DFT results

Q: What does LAK on r2SCAN geometries give for an O atom (bonded to 4 Zn at 1.94 to 2.16 Å) in amorphous Ga-Zn oxide (Ga:Zn = 1:5) (defect-free, quenched sample 6) (remark: such values missed their lab check; a learned potential made the glass)?
A: The oxygen-17 quadrupolar coupling C_Q is 3.39 MHz.

Task: estimate the RPBE on r2SCAN geometries result for In on Mo's site in amorphous Mo2C (mean over sites) (remark: not checked against measurements; a learned potential made the glass; only 2 sites gave a value; sites were chosen for an easy hop of the host's atom).
Answer: activation barrier for a jump into an adjacent vacant Mo site 0.33 eV and activation energy of the vacancy hop relative to that of Mo itself (difference in barriers minus vacancy binding) -1.30 eV

Task: estimate the DFT-r2SCAN result for the (In_Ge–V_Ge) defect complex in germanium (Ge) (ground-state structure at each charge state q) (remark: the spin is unsure).
Answer: relaxation volume for q = -1, E_F at the VBM -15.9 Å3, relaxation volume in charge state -1 with the Fermi level at the conduction band minimum -23.3 Å3, biaxial strain coefficient of the formation energy ((001) plane, tensile strain positive) in charge state -1, Fermi energy at the valence-band maximum 93 meV/%, rate of change of the formation energy with uniaxial-stress tensile strain along [110], q = -1, Fermi energy at the valence band edge, lowest value over orientations -6 meV/% and maximum strain derivative of the defect formation energy over orientations, uniaxial tension along [110], charge state -1, Fermi level at the VBM 96 meV/%

Task: estimate the harmonic transition-state theory on r2SCAN+rVV10//rev-vdW-DF2 result for the reaction RhCl(CO)2* → Rh(CO)2* + Cl* on Al/Rh-terminated RhAl(110) precovered with 5.9 CH3 per nm² (1.01 nm² cell) (remark: the same calculation in rev-vdW-DF2 missed its lab check on clean surfaces' barriers; it may split as it lands; no saddle, as the path falls straight to the products; may be too fast, as any rise to the separated fragments isn't counted).
Answer: base-10 logarithm of the forward reaction rate constant in s⁻¹ at 200 °C 13.0, base-10 logarithm of the forward reaction rate constant in s⁻¹ at 300 °C 13.1 and base-10 logarithm of the forward reaction rate constant in s⁻¹ at 400 °C 13.1

Task: estimate the harmonic transition-state theory on RPBE//rev-vdW-DF2 result for the surface reaction ZnI(ads) → Zn(ads) + I(ads) on Mo(110) (remark: a bond is so stretched that an adsorbate may be little more than its pieces).
Answer: base-10 logarithm of the forward reaction rate constant in s⁻¹ at 200 °C 12.2, base-10 logarithm of the forward reaction rate constant in s⁻¹ at 300 °C 12.2 and base-10 logarithm of the forward reaction rate constant in s⁻¹ at 400 °C 12.2

Q: What does ωB97M-V/SMD//B3LYP-D4 with no outer waters give for the aqueous conversion of [Hg(C2H4NO2)2(H2O)2] (distorted octahedral, singlet, ligand bound by 2 amine N and 2 carboxyl O) to [Hg(C2H4NO2)2] (seesaw, singlet, ligand bound by 2 amine N and 2 carboxyl O) (balanced by liquid water; ligand, in any protonation state: glycinate) (remark: not checked against measurements)?
A: The change in standard Gibbs free energy at 25 °C is -16.3 kJ mol⁻¹.

Q: What does DFT-r2SCAN give for the Mo-doped Σ9 (221)[11̄0] symmetric tilt grain boundary in fcc Rh (on Rh sites, solute coverage 4.62 atoms/nm²)?
A: The minimum Mo-Rh internuclear distance is 2.63 Å, the d_min(Mo-Mo) is 2.69 Å, the Mo solute Bader net charge is 0.94 e and the grain boundary expansion relative to the clean boundary, measured along the boundary normal is 0.04 Å.

Q: What does RPBE//rev-vdW-DF2 give for the reaction SiCH3* → CH3* + Si* on Al/Cu-terminated η2-CuAl(001) (axes b < c < a)?
A: The forward barrier E_a,fwd, referenced to the adsorbed reactant is 1.02 eV.

Q: What does r2SCAN+rVV10 give for the reaction Zn(C2H5)2(g) + H* → ZnC2H5* + C2H6(g) (exchange with a surface group; the molecule's C atom bonds to the surface group's H atom, and the rest of the molecule stays on the surface) at a surface N atom on GaN(0001̄):H (θ(H) = 3/4, in-plane cell area 1.05 nm²)?
A: The TS distance between the C and H atoms that become bonded is 1.37 Å, the d(Zn–C) at the TS (bond cleaved) is 2.29 Å, the d(N–H) at the TS (bond cleaved) is 1.39 Å and the lower bound on the magnitude of the imaginary frequency at the transition state is 1273 cm-1.

Q: What does DFT-r2SCAN give for an O atom (bonded to 3 Ga; 3.24 Å from the defect) at an O vacancy (charge 0; the missing O was bonded to 3 Ga; nearest metals Ga at 1.4 Å, Ga at 1.5 Å, Ga at 2.3 Å, Ga at 3.3 Å and Ga at 3.3 Å) in amorphous Ga₂O₃ (remark: not checked against measurements; a learned potential made the glass; with the core hole its sign may differ)?
A: The initial-state ΔBE(O 1s) vs. the O mean in the defect-free film is -0.16 eV and the initial-state contribution to the O 1s binding energy shift, referenced to the same atom with no defect present is 0.00 eV.

Task: estimate the rev-vdW-DF2 result for the band of the wag of BH2 bonded to two Si (mixed with the antisymmetric Si-B stretch of BH2 bonded to two Si; one mode per cell) at the reacting site after the step BH3(g) + H* → BH2* + H2(g) (at a surface Si atom) on H-covered Si(001)-2×1 (2.4 nm² cell) (remark: other bonds also changed, which the equation doesn't show; the product may have lower forms).
Answer: ω_harm 750 cm-1

Task: estimate the DFT-r2SCAN result for interstitial Cu at the core of the 30° Shockley partial dislocation with Cd core atoms in cadmium(II) telluride (CdTe) (F4̄3m, #216) (Burgers vector 1/6⟨112⟩, line along ⟨110⟩, glide plane (111), core structure: glide set, unreconstructed, one defect per 18.5 Å of line).
Answer: shortest interatomic distance to Cu at the core in charge state +1 2.61 Å, q_Löwdin(Cu) at the dislocation core, defect charge q = +1 0.50 e, distance from the dislocation core center to the most stable site, q = +1 13.1 Å and ΔV/V (Voronoi) of its most favorable site in the clean core (q = +1) -0.2 %